formula; space group; system; method; remark; surface energy [J/m2]
Au5Bi4Cu (110) surface; I4; 12.1 Å slab; LDA; doubtful: it includes the strain energy of another functional's geometry; 0.8
CdTe2Zn (110) surface; Pmc2_1; 7.7 Å slab; PBEsol+D3(BJ); doubtful: it includes the strain energy of another functional's geometry; 0.5
B2CRh2Y (100) surface; I4/mmm; 9.4 Å slab; TM; doubtful: it includes the strain energy of another functional's geometry; 2.3
ScTlGeBr6; P312; (11-20) surface, 3.5 Å film; r2SCAN; -; 0.2
Sc5RuAl4; P4/mmm; (110) surface, 9.3 Å film; PBEsol; -; 1.6
F2OPb2 (100) surface; P4_2/nmc; 8.2 Å slab; r2SCAN; -; 0.4
GeNi (10-10) surface; P6/mmm; 5.7 Å slab; PET-OMat-S (machine-learned potential); -; 1.3
PtRu2Ti3 (101) surface; P4/mmm; 8.8 Å slab; PBEsol; -; 2.6
SSe4Sn5 (100) surface; C2/m; 6.0 Å slab; r2SCAN; -; 0.3
Hf4TiC2N3; Immm; (001) surface, 7.9 Å film; TM; doubtful: it includes the strain energy of another functional's geometry; 4.3
Fe2CoPd3; P4/mmm; (110) surface, 5.6 Å film; HSE06; doubtful: it includes the strain energy of another functional's geometry; 1.5
Ga3GePd2Y3 (10-10) surface; P-62m; 19.1 Å slab; PET-OMat-S (machine-learned potential); -; 1.1
Co4Ni5 (001) surface; I4/mmm; 5.2 Å slab; MACE-MPA-0 (machine-learned potential); -; 2.5
BaPt3 (10-10) surface; R-3m; 6.6 Å slab; r2SCAN; -; 1.5
Al6Ir5Rh (010) surface; Cmmm; 12.7 Å slab; r2SCAN+SOC; -; 2.0
AuInPd2Sn2 (11-20) surface; P-3m1; 6.8 Å slab; HSE06; doubtful: it includes the strain energy of another functional's geometry; 0.7
ClIRb (100) surface; P-1; 4.6 Å slab; SevenNet-0 (machine-learned potential); -; 0.1
AlCu2 (10-10) surface; P-3m1; 7.1 Å slab; r2SCAN; doubtful: the cells may differ in a second way, such as a distortion that only some of them made, so their differences needn't come from the stated change; 1.5
CoInRhSc (110) surface; F-43m; 6.6 Å slab; r2SCAN+rVV10; -; 2.0
AgLa2Mg4Pt (010) surface; Amm2; 6.6 Å slab; r2SCAN+SOC; doubtful: it includes the strain energy of another functional's geometry; 1.0
As2In5N3 (11-20) surface; R-3m; 3.5 Å slab; r2SCAN; -; 0.3
BiCaCu (110) surface; F-43m; 7.0 Å slab; SOGGA; doubtful: it includes the strain energy of another functional's geometry; 0.9
Ca3In3Mg2 (010) surface; Immm; 9.8 Å slab; r2SCAN; -; 0.6
NaO2S (001) surface; P2/c; 11.5 Å slab; MACE-MPA-0 (machine-learned potential); -; 0.3
Au3MgZn4 (010) surface; C2/m; 3.6 Å slab; BEEF-vdW; doubtful: it includes the strain energy of another functional's geometry; 0.9
Ni3Sn2 (10-11) surface; R-3m; 4.4 Å slab; r2SCAN; -; 1.2
In3Ir2Sc3 (10-10) surface; P-62m; 12.8 Å slab; PET-OMAD-S (machine-learned potential); -; 1.7
CaPb (110) surface; P4/mmm; 20.1 Å slab; PET-OMAD-S (machine-learned potential); -; 0.4
Ba2InPt2 (010) surface; C2/c; 9.3 Å slab; r2SCAN+D3(BJ)-ATM; doubtful: it includes the strain energy of another functional's geometry; 1.0
Al2Zr3 (100) surface; P4_2/mnm; 15.2 Å slab; PBEsol; -; 2.0
Al2Co3Mg (110) surface; P4/mmm; 6.1 Å slab; LDA; doubtful: it includes the strain energy of another functional's geometry; 2.5
CoNi4; I4/m; (110) surface, 7.8 Å film; SevenNet-0 (machine-learned potential); -; 2.2